DFT results

formula  symmetry  theory  B$_0$ [GPa]
triclinic Mn$_2$Re$_4$O$_{16}$(O$_2$)·12H$_2$O  P-1  r2SCAN+rVV10  18